At the PBEsol+D3(BJ) level, F replacing N (site 1 of 2) in anti-bixbyite Mg₃N₂ (1 in 16) (remark: doubtful: it includes the strain energy of another functional's geometry) shows an energy of substitution of -0.99 eV. According to SCAN0, a neutral As vacancy (9-fold site) in K3NaCu2As2 (Pm) (32-atom cell) (remark: doubtful) has a theoretical maximum gap around the Fermi energy of 1.403 eV. At the HSE12 level, orthorhombic Mo3 Nb1 Ta4 (Pmmm) shows a DOS near EF (about ±0.4 eV) of 0.749 states/eV per atom. According to r²SCAN+SOC, rhombohedral Ba1 Mg1 Pd1 Sr1 (R3m) has a theoretical electronic band gap of 0.00 eV. According to r²SCAN+rVV10, trigonal Br6 Li2 Pt1 (P3̄1m) has a conduction-band effective mass of 2.14 m0. According to r2SCAN, trigonal C1 N2 O2 Sm2 (P3̄m1) has a largest on-site spin moment of 4.835 μ_B. According to r2SCAN, Sc substituting for Ta (site 1 of 3) in Ta3Nb5C4 (P3m1) (1 in 12) has an energy of substitution of 0.49 eV. According to PBEsol, Zn replacing As in orthorhombic As1 Ni1 Pt5 (Pmmm) (1 in 4) has a unit-cell edge length a of 3.850 angstrom, a cell length b of 3.844 angstrom, a length of lattice vector c of 7.163 angstrom, an average of the 8 shortest interatomic distances from the doping site of 2.543 angstrom and a lattice volume change on a per-atom basis of -0.269 %. According to PBEsol, Cu replacing Co in cubic Co1 Fe2 Ge1 (F4̄3m) (12.5% Cu) has a DOS near EF (about ±0.4 eV) of 0.666 states/eV per atom, a spin polarisation of the electronic states near the Fermi level of -10.88 %, a M_tot per cell of 39.67 μ_B and a largest on-site spin moment of 2.620 μ_B. At the r2SCAN level, the (100) surface of Zr4TaC4 (I4/m) (14.5 Å film) shows a work function Φ of 3.21 eV. According to r2SCAN, Au substituting for Ag in PtAg (Pmmn) (1 in 16) (remark: doubtful: it includes the strain energy of another functional's geometry) has an energy of substitution of 0.09 eV. At the PBEsol level, rhombohedral Se3 Ti2 (R3̄c) shows a wavenumber of the lowest-lying optical phonon at the Brillouin zone centre (negative if imaginary) of 85.75 cm^-1. According to r²SCAN-L, a neutral N vacancy in Ti6Ga2N (P4/mmm) (36-atom cell) has a DOS near EF (about ±0.4 eV) of 1.093 states/eV per atom. According to r²SCAN+SOC, LaYAuZn (P4mm) has a DOS near EF (about ±0.2 eV) of 0.756 states/eV per atom and a mean magnitude of the group velocity on the Fermi surface of 3.435 10⁵ m/s. At the HSE12 level, SrPS4 (P-1) shows a theoretical Eg^dir of 3.915 eV and a mh* (harmonic average over directions) of 1.079 m0. According to SevenNet-0 (machine-learned potential), P substituting for Se (site 1 of 2) in CdSe (Pmmn) (1 in 12) has an energy of substitution of 1.11 eV. At the HSE06 level, the (311) facet of cubic Ga1 Mg3 (Pm3̄m) (11.7 Å film) (remark: doubtful: it includes the strain energy of another functional's geometry) shows a surface energy of 0.74 J/m². According to PBEsol, the (110) facet of tetragonal Ag1 La1 Y4 (P4/mmm) (10.1 Å film) has a DOS near EF (about ±0.2 eV) of 1.431 states/eV per atom. According to optB88-vdW, Pb replacing Mg in orthorhombic Ca1 Ir1 Mg2 (Cmcm) (1 in 16) (remark: doubtful: it includes the strain energy of another functional's geometry) has an energy of substitution of 0.34 eV. According to r2SCAN, Ga replacing Si (next to 1 Ge, 4 Si and 5 W) in tetragonal Ge1 Si1 W1 (P4mm) (1 in 16) has an energy of substitution of 0.43 eV. According to r2SCAN, O substituting for N in CaCo2Si2N (I4/mmm) (1 in 5) has an energy of substitution of -2.19 eV. According to r2SCAN, a neutral O interstitial in Nb3Cu (P4/nmm) (32-atom cell, Cu-rich) has a ΔEf of -3.23 eV. At the PBEsol+DMFT level, Cr substituting for Mn in θ-MnN (I4/mmm) (1 in 16) shows a largest persistent d-electron local moment in the paramagnet of 3.963 μ_B and a maximum instantaneous local moment of a d shell of 4.105 μ_B. According to PBEsol, Cu replacing Ir (next to 2 In and 10 Ir) in tetragonal In1 Ir8 (I4/mmm) (1 in 24) has a DOS near EF (about ±0.4 eV) of 1.111 states/eV per atom.